Calculated properties

PET-OMAD-S (machine-learned potential) gives NbZrSb (I4/mmm, No. 139) a B_0 of 129 GPa.
PET-OMat-S (machine-learned potential) predicts that AgHg2GaSe4 (I-42m) has a B_0 of 45 GPa.
HSE06 predicts that Al7Cu3Ru4 (P4/mmm, No. 123) has a B_0 of 173 GPa.
PET-OMAD-S+D3(BJ) (machine-learned potential) predicts that Al3Ga2InSb2P4 (P1, No. 1) has a B_0 of 70 GPa.
PBEsol gives Ta2AuAl (I4/mmm) a B_0 of 193 GPa.
MACE-MPA-0+D3(BJ) (machine-learned potential) predicts that ordered Al0.1In0.3Ga0.6P (P1, No. 1) has a B_0 of 82 GPa.
PET-OMat-S (machine-learned potential) predicts that ordered LiMg1.5Cd0.5ScTe4 (C2, No. 5) has a B_0 of 25 GPa.
PET-OMAD-S (machine-learned potential) predicts that Bi3In3SeS7 (Cm, No. 8) has a B_0 of 51 GPa.
PBEsol gives Pb7S3Se4 (C2/m, No. 12) a B_0 of 56 GPa.
r2SCAN predicts that Cr4AuGaC2 (P-6m2) has a B_0 of 208 GPa.
MEAM (force field) predicts that Cu5Pt2 (C2/c, No. 15) has a B_0 of 163 GPa.
PBEsol gives In3Pt2PdTi3 (P-6, No. 174) a B_0 of 140 GPa.
r2SCAN+D3(BJ) gives ScLuCl4Br2 (C2, No. 5) a B_0 of 16 GPa.
MACE-MPA-0 (machine-learned potential) predicts that ordered Ba0.5Sr0.5PdP (P-3m1, No. 164) has a B_0 of 71 GPa.
AM05 gives ordered Zn2PBr0.5Cl0.5 (I-4, No. 82) a B_0 of 46 GPa.
SevenNet-l3i5 (machine-learned potential) gives Y3IrO (Cmcm) a B_0 of 104 GPa.